Calculations on AuCu5I6 (space group P3m1) with PBEsol yield a unit-cell parameter a of 4.246 Å, a unit-cell edge length c of 21.21 Å, a theoretical density of 6.397 g/cm3, an average nearest-neighbour interatomic distance of 2.594 Å, a d_min(Cu–first shell) of 2.573 Å and a maximum distance from Cu to its first-shell neighbors of 2.599 Å. With PBE+D3(BJ), we obtain for Mo2 Se3 Te1 (space group #156) (uniaxial strain ∥ [11-20]: -1%) a unit-cell parameter a of 3.328 Å, a unit-cell edge length c of 12.99 Å, a theoretical density of 7.462 g/cm3, an average nearest-neighbour interatomic distance of 2.556 Å, a d_min(Te–first shell) of 2.699 Å and a maximum distance from Te to its first-shell neighbors of 2.706 Å. Calculations on a two-dimensional structure of Cd1 O6 Pb5 (+1% in-plane uniaxial strain perpendicular to the shortest lattice vector) with PBEsol yield a unit-cell parameter a of 4.225 Å, a lattice constant b of 11.60 Å, an average nearest-neighbour interatomic distance of 2.252 Å, a geometric thickness (center to center of the outermost atoms) of 2.499 Å, a d_min(Pb–first shell) of 2.277 Å and a maximum distance from Pb to its first-shell neighbors of 2.367 Å. Calculations on Fe1 Nb1 Se4 (space group #187) with rev-vdW-DF2 yield a unit-cell parameter a of 3.392 Å, a unit-cell edge length c of 12.23 Å, a theoretical density of 6.329 g/cm3 and an average nearest-neighbour interatomic distance of 2.510 Å. Calculations on 1T-TiSe2 (space group P-3m1) (at 1 GPa) with PBE+D3(BJ) yield a unit-cell parameter a of 3.463 Å, a unit-cell edge length c of 5.793 Å, a theoretical density of 5.681 g/cm3, an average nearest-neighbour interatomic distance of 2.534 Å, a d_min(Ti–first shell) of 2.534 Å and a maximum distance from Ti to its first-shell neighbors of 2.534 Å. Measurements on TiSe2 (CdI2 type, P-3m1) at ambient pressure find a = 3.53, c = 6 Å. Measurements on TiSe2 (hexagonal, P-3m1) at ambient pressure find a density of 5.26 g/cm³. Calculations on Cr1 N2 Nb1 (space group #187) (treated as non-magnetic) with PBEsol yield a unit-cell parameter a of 2.825 Å, a unit-cell edge length c of 5.405 Å, a theoretical density of 7.687 g/cm3 and an average nearest-neighbour interatomic distance of 2.088 Å. Calculations on Lu1 Ta1 Y1 Zr1 (space group #25) with r2SCAN yield a unit-cell parameter a of 3.254 Å, a lattice constant b of 5.146 Å, a unit-cell edge length c of 5.893 Å, a theoretical density of 9.022 g/cm3, an average nearest-neighbour interatomic distance of 3.096 Å and a d_min(Zr–first shell) of 3.011 Å. Calculations on 21R-SiC with LDA yield a unit-cell parameter a of 3.067 Å, a unit-cell edge length c of 52.66 Å, a theoretical density of 3.259 g/cm3, an average nearest-neighbour interatomic distance of 1.878 Å, a d_min(Si–first shell) of 1.877 Å and a maximum distance from Si to its first-shell neighbors of 1.886 Å. Experiment gives it a = 3.08, c = 52.89 Å (21R). Experiment gives SiC (phase not stated) a density of 3.18 g/cm³ (fibre).